Calculated properties

formula	system	theory	remark	infrared intensity (per cell, field normal to the surface) [km/mol]
Q³ α-cristobalite SiO$_{2}$(101) surface (4.9 SiOH nm⁻²)	band of the O-H stretch of weakly hydrogen-bonded OH bonded to Si (the lower in wavenumber of 2 such; one mode per cell) at the reacting site after the step O-H* + HfBr4 → O-HfBr3* + HBr, cell area 1.6 nm²	GGA-PBEsol	not checked against measurements; the product may have lower forms	140